Simulation summary

Calculations on the (100) facet of trinickel phosphide [#63] (outermost layer Ni$_{3}$P, subsurface Ni$_{3}$P) with r²SCAN yield an azimuthally averaged tensile surface stress of 1.7 N/m.
With r²SCAN, we obtain for the (001) surface of TbCo2In [Pmma] (ending in In over Tb) an azimuthally averaged tensile surface stress of 0.6 N/m.
Calculations on the (011) facet of Sc$_{5}$AsS$_{4}$ [#71] (outermost layer half a layer of Sc, subsurface S, Sc, S, Sc and As) with r²SCAN yield an azimuthally averaged tensile surface stress of 0.3 N/m.
With r2SCAN+rVV10, we obtain for the (10$\bar{1}$0) facet of Ho$_{7}$PtI$_{12}$ [#148] (outermost layer I, subsurface I, I, Ho, I, Ho, I, I, Ho and HoPt) (remark: 4f levels left out) an azimuthally averaged tensile surface stress of 0.0 N/m.
With r²SCAN, we obtain for the (100) facet of FeB-type YNi (outermost layer Y, subsurface Ni) an azimuthally averaged tensile surface stress of 1.8 N/m.
Calculations on the (111) facet of AuCu3-type YbSn$_{3}$ (outermost layer YbSn$_{3}$, subsurface YbSn$_{3}$) with r²SCAN yield an azimuthally averaged tensile surface stress of 1.2 N/m.
Calculations on the (201) facet of Ta$_{2}$FeB$_{2}$ [#127] (outermost layer B, subsurface Ta) with r²SCAN yield an azimuthally averaged tensile surface stress of 3.7 N/m.
Calculations on the (20$\bar{1}$) facet of PdGeSeS$_{2}$ [#12] (outermost layer Se, subsurface Pd) with r2SCAN+rVV10 yield an azimuthally averaged tensile surface stress of 0.1 N/m.